DFT results

Compound, Space group, Case, Theory, Remark, Result
ZrAg2Ga, Fm-3m, -, PBEsol+SOC, -, N(E) within ~0.2 eV of E_F 0.334 states/eV per atom
RuCoIr6, P4/mmm, external pressure of 10 GPa, vdW-DF3-opt2, -, N(E) within ~0.2 eV of E_F 1.091 states/eV per atom
NbZrSTe3, P3m1, fixed NbPtSTe3 cell, DFT (LDA), -, N(E) within ~0.2 eV of E_F 0.768 states/eV per atom
Hf6PtAl2, P-62m, "ε_[1-100] = +1.6%, uniaxial", rSCAN, -, N(E) within ~0.2 eV of E_F 0.741 states/eV per atom; E(ε) − E(0) 2.496 meV per atom; uniaxial stress σ (positive in tension) 2.532 GPa
V3Zn2, I4/mmm, -, N12, -, N(E) within ~0.2 eV of E_F 0.842 states/eV per atom; elastic stiffness coefficient c11 251.8 GPa; elastic stiffness coefficient c12 101.9 GPa; elastic stiffness coefficient c13 107.7 GPa; elastic stiffness coefficient c33 252.9 GPa; elastic stiffness coefficient c44 118.9 GPa
Nb6FeBi2, P-62m, -, r2SCAN-L, -, N(E) within ~0.2 eV of E_F 0.802 states/eV per atom
Au6Ga, R-3, -, HISS, -, N(E) within ~0.2 eV of E_F 0.226 states/eV per atom
Sc2Ni6B, Fm-3m, -, rMS-RPBEl, -, N(E) within ~0.2 eV of E_F 0.694 states/eV per atom
VRu7, P-6m2, -, r2SCAN+rVV10, -, N(E) within ~0.2 eV of E_F 0.968 states/eV per atom
C40 TiSi2, -, -, r2SCAN-L, -, N(E) within ~0.2 eV of E_F 0.395 states/eV per atom
Tl2PBi, I-42d, -, r2SCAN+rVV10, -, N(E) within ~0.2 eV of E_F 0.099 states/eV per atom
InGa2, I4/mmm, biaxially strained by +1% in the (001) plane, HSE12s, -, N(E) within ~0.2 eV of E_F 0.381 states/eV per atom; Fermi-surface average of v_F 14.57 10⁵ m/s
HfFeAs, P-62m, -, PBEsol+SOC, not the ground state, N(E) within ~0.2 eV of E_F 0.565 states/eV per atom; highest spin magnetic moment among all atomic sites 1.133 μB; maximum absolute local orbital moment 0.043 μB
ordered ZrW0.5Mo0.5, P4mm, -, SCAN, -, N(E) within ~0.2 eV of E_F 0.970 states/eV per atom; Fermi-surface average of v_F 3.658 10⁵ m/s
IrNi5, P-62m, -, AM05+SOC, -, N(E) within ~0.2 eV of E_F 1.625 states/eV per atom; highest spin magnetic moment among all atomic sites 0.676 μB; maximum absolute local orbital moment 0.062 μB
MnCu5As, P4/mmm, -, DFT (LDA), -, N(E) within ~0.2 eV of E_F 0.578 states/eV per atom; spin polarization near the Fermi level -30.49 %; highest spin magnetic moment among all atomic sites 3.500 μB